With PBE+D3(BJ), we obtain for ordered InSe<sub>0.75</sub>S<sub>0.25</sub> (P3m1) a lattice parameter along the a axis of 3.995 Å and a unit-cell parameter c of 16.44 Å. Calculations on InGa<sub>3</sub>Se<sub>3</sub>S (P3m1) with PBE+D3(BJ) yield a lattice parameter along the a axis of 3.786 Å and a unit-cell parameter c of 15.97 Å. With DFT (PBEsol), we obtain for a Cl-for-O substitution (Cl<sub>O</sub>) (site 2 of 3) in BaSrZr<sub>2</sub>O<sub>6</sub> (Imm2) (doped with 16.7% chlorine) a lattice parameter along the a axis of 5.874 Å, a b of 9.083 Å, a unit-cell parameter c of 5.883 Å, an average distance from the dopant site to its 2 nearest neighbors of 2.607 Å and a relative change in mean atomic volume of 10.65 %. Calculations on yttrium monoaluminate (R32) with DFT (PBEsol) yield a lattice parameter along the a axis of 5.335 Å and a unit-cell parameter c of 13.77 Å. Calculations on Cd substituting for Ga (site 4 of 6) in Ga6AsSb5 (Cm) (1 in 18) with DFT (PBEsol) yield a lattice parameter along the a axis of 14.16 Å, a b of 4.273 Å, a unit-cell parameter c of 12.15 Å, an average distance from the dopant site to its 4 nearest neighbors of 2.731 Å and a relative change in mean atomic volume of 0.543 %. With DFT (PBE), we obtain for a Ga-for-Ni substitution (Ga<sub>Ni</sub>) (6-fold site) in polydymite (trinickel tetrasulfide) (doped with 8.33% gallium) a lattice parameter along the a axis of 9.520 Å, an average distance from the dopant site to its 6 nearest neighbors of 2.409 Å and a relative change in mean atomic volume of 2.012 %. Calculations on a Bi-for-Sn substitution (Bi<sub>Sn</sub>) in ordered Sn<sub>0.5</sub>Si<sub>0.5</sub>C (P6<sub>3</sub>mc) (doped with 12.5% bismuth) with DFT (PBE) yield a lattice parameter along the a axis of 3.352 Å, a unit-cell parameter c of 11.16 Å, an average distance from the dopant site to its 4 nearest neighbors of 2.288 Å and a relative change in mean atomic volume of 1.722 %. With DFT (PBEsol), we obtain for nickel a lattice parameter along the a axis of 3.463 Å, a theoretical density of 9.389 g/cm³, an average nearest-neighbor distance of 2.449 Å and a minimum nearest-neighbour distance of 2.449 Å. When it is measured, a = 3.524 Å (cubic) and the density is 8.9 g/cm³ (fcc, 298 K).